Computed values

Crystal, Space group, Case, Functional, Remark, Result
cubic MnCrVGe, F-43m, "neutral vanadium antisite on the Mn site, vs. pure elements, 32 atoms/cell", r2SCAN meta-GGA, doubtful, energy of formation -0.29 eV
K3ScH5F, P1, -, HSE06 hybrid DFT, doubtful, hole eff. mass (directional harmonic avg.) 2.039 m_0